{"compound": "ferroelectric o-phase (Pca21) HfO2 (001) layer between two grounded Nb (110) contacts", "system": "8-cation-layer film, bcc-Nb strained to the film lattice, abrupt monodomain model, polarization referenced to the cubic fluorite phase", "method": "LDA on r2SCAN+rVV10 geometries", "remark": "not checked against measurements", "out-of-plane internal field E_int in the film (positive if parallel to the polarization) [MV/cm]": 1.4}
{"compound": "amorphous In-Ga-Zn oxide (In:Ga:Zn = 1:1:2)", "system": "Zn atom (bonded to 4 O at 1.93 to 2.11 Å) (the higher in coupling of 2 such), defect-free, quenched sample 4", "method": "HSE06 on r2SCAN geometries", "remark": "such values missed their lab check; a learned potential made the glass; the sign means little, as η is near 1", "zinc-67 quadrupolar coupling C_Q [MHz]": 18.8}
{"compound": "CH3CH2CH2CH2(a) → CH3CH2CHCH2(a) + H(a) on the Rh(111) facet", "method": "r2SCAN+rVV10//rev-vdW-DF2", "remark": "not checked against measurements; the slab's lower magnetic state isn't used", "reaction energy relative to isolated adsorbed species, without coadsorbate interactions [eV]": -0.50}
{"compound": "rearranged form of fluorinated monoclinic HfO2(-111), with F", "system": "A = 1.31 nm² per surface cell", "method": "HSE06//r2SCAN+rVV10", "valence band maximum of the slab's upper half relative to vacuum [eV]": -10.90, "LUMO level of the upper half of the slab relative to vacuum [eV]": -3.67}